First-principles data

| formula | case | functional | remark | mean effective coordination number (ECoN) of Y | avg. bond length (Y) [Å] | mean Bader charge qB of yttrium [e] | Y–Y NN distance [Å] | smallest separation between yttrium and a vacant oxygen site [Å] | mean bond-vector change far from the dopant atoms [Å] |
|---|---|---|---|---|---|---|---|---|---|
| vacuum-separated ZrO2 (101) slab containing 6 cation planes and constructed from the tetragonal structure (space group P42/nmc) | indexed on a 3.6 × 3.6 × 5.2 Å cell, 1×2 cell, bare, doped with 2 Y for Zr and 1 O vacancy per 91 Å² cell, dopants in the outermost cation layer | r²SCAN+rVV10 | not checked against measurements | 6.45 | 2.336 | 2.26 | 7.13 | 4.12 | 0.03 |